- amorphous As23S77: r²SCAN+rVV10 (remark: a learned potential made the glass) harmonic heat capacity (500 K) 0.569 J/(g K), harmonic heat capacity (600 K) 0.576 J/(g K)